DFT results

Ge4SeTe3 [Pm] was studied in DFT (r2SCAN), where its volume equals 27.1 Å³ per atom.
monoclinic barium bismuthate [C2/m] was studied in HISS, where its theoretical band gap equals 1.47 eV.
Within DFT (PBEsol), Zr3Ti3CoSeS [P-6] is found to have a DOS within ~0.2 eV of E_F of 0.737 states/eV per atom, a shear modulus (VRH average) of 82.10 GPa, a Young's modulus (Voigt–Reuss–Hill average) of 208.4 GPa, an elastic constant C11 of 243.2 GPa, an elastic constant C12 of 89.16 GPa and an elastic constant C13 of 112.1 GPa.
Within SCAN, SnGeSSe3 [P3m1] ((0001) biaxial strain, ε_∥ = +2.4%, ε_⊥ = 0) is found to have a theoretical band gap of 0.26 eV.